Computed values

Compound & Symmetry & Case & Method & Result & experiment \\
\hline
rock-salt InN & Fm-3m & - & r2SCAN meta-GGA & formation energy per atom 0.1 eV/atom & InN (P63mc): formation enthalpy -4.8 kcal/mol (298 K) \\
ScPb2NbO6 & Pmm2 & +1.5% [010] uniaxial strain & r2SCAN meta-GGA & volume 14 Å3/atom & - \\
Mo3ReS8 & Pmm2 & - & PBE+D3(BJ) & formation energy per atom -0.9 eV/atom & - \\
Mn6GaPdN2 & Fm-3m & - & DFT-LDA & volume 10 Å3/atom & - \\
TiVO4 & I-4m2 & +1.2% [001] uniaxial strain & DFT (PBEsol) & net spin moment 0.2 Bohr magnetons per atom & - \\
Ta2CN & Pmmm & Pmmm ordered phase & DFT (PBE) & a 3.137 Å; unit-cell edge length b 6.319 Å; unit cell dimension c 8.921 Å; ρ 14.57 g/cc; average distance from each atom to its closest neighbor 2.201 Å & - \\
ZrTi2 & P6/mmm & - & r2SCAN meta-GGA & volume 19 Å3/atom & - \\
InGaScAlO6 & Cm & +3% [010] uniaxial strain, lateral dimensions fixed & DFT (PBEsol) & average distance from each atom to its closest neighbor 1.929 Å; d_min(O–first shell) 1.819 Å; maximum first-shell O–neighbour separation r_max 2.111 Å & - \\